monoclinic GeRu$_{2}$Si (P2$_{1}$), +2.4% biaxial strain in the (010) plane
functional: r²SCAN+rVV10
volume: 14.0 Å³ per atom

trigonal MgPb$_{5}$Se$_{3}$Te$_{3}$ (P3m1)
functional: hybrid DFT (HSE06)
computed E$_{gap}$: 0.82 eV

trigonal CoPt$_{2}$Si$_{4}$Ti$_{2}$ (P-3m1)
functional: DFT (PBEsol)
K$_{0}$: 172 GPa

double perovskite Ca$_{2}$CoO$_{6}$Te, spins alternating (001) planes
functional: DFT (PBEsol)
volume: 11.6 Å³ per atom

trigonal Ba$_{2}$BrI$_{3}$ (P-3m1)
functional: GLLB-SC
electron effective mass: 0.40 m₀

rhombohedral SeTe$_{2}$ (R3m), at 1.5 GPa
functional: HSE06+D3
computed direct band gap: 0.936 eV

CS2 (P42/mnm)
functional: DD-r²SCANH
computed E$_{gap}$: 5.70 eV

tetragonal Fe$_{3}$MnNi$_{12}$ (P4/mmm), on the lattice of MnPd3Ni12
functional: DFT (PBEsol)
C$_{13}$: 123.4 GPa
C$_{33}$: 240.7 GPa
C$_{44}$: 123.8 GPa
maximum local spin moment: 3.358 Bohr magnetons
Poisson's ratio (Hill): 0.261
polycrystalline longitudinal elastic wave velocity v$_{l}$: 5.787 km/s

tetragonal FeNi$_{4}$PdPt$_{2}$ (P-4m2), at 3 GPa
functional: mBEEF
net magnetization: 0.92 μ_B/atom

monoclinic AsInS$_{2}$ (C2/m)
functional: PET-OMat-S (machine-learned potential)
volume: 26.3 Å³ per atom

monoclinic Co$_{3}$MnRu$_{2}$ (C2/m)
functional: DFT (PBEsol)
remark: doubtful
heat of formation: 0.14 eV per atom

trigonal S$_{4}$Se$_{4}$TiZr$_{3}$ (P3m1)
functional: HSE06+D3
computed direct band gap: 1.033 eV